First-principles data

With r2SCAN meta-GGA, we obtain for the (10-17) facet of rhombohedral AgScO2 (R-3m, No. 166) a surface energy of 0.59 J/m².